DFT results

Compound  Case  Method  Remark  ¹⁷O quadrupolar coupling constant C_Q [MHz]
amorphous InGaZnO4 of low density (4.75 g/cm³)  O atom (bonded to 1 In, 1 Ga and 2 Zn; 3.47 Å from the defect) at interstitial H (charge +1; as a hydroxyl; nearest metals Zn at 2.4 Å, Ga at 2.5 Å, Ga at 2.6 Å, In at 2.8 Å and In at 3.0 Å)  LAK on r2SCAN geometries  such values missed their lab check; a learned potential made the glass; includes a lasting rearrangement of the glass  -2.23